freestanding HfO2 membrane with (112) faces and 3 cation layers, derived from the tetragonal P42/nmc polymorph, clean slab with symmetry constraints, indexed to a 3.6 × 3.6 × 5.2 Å bulk cell | HSE06 on r2SCAN+rVV10 geometries (remark: not checked against measurements; keeps its phase only while its symmetry is held; the k-mesh can miss a band edge) | ionisation energy (mean of both faces): 6.68 eV | electron affinity (mean of both faces): 1.81 eV | calculated band gap (counting any surface states): 4.9 eV
a free-standing (111) film of 2 cation layers cut from polar orthorhombic (Pca21) ZrO2, polar axis c, in-plane lattice relaxed, with areas as cut, bare, faces named by its polarization as cut | HSE06 on r2SCAN+rVV10 geometries (remark: not checked against measurements; the film left that phase as it relaxed, and what it became depends on the search; the k-mesh can miss a band edge) | ionisation energy (polarization's positive face): 8.17 eV | ionisation energy (polarization's negative face): 8.54 eV | electron affinity (polarization's positive face): 2.42 eV | electron affinity (polarization's negative face): 2.79 eV | calculated band gap (counting any surface states): 5.8 eV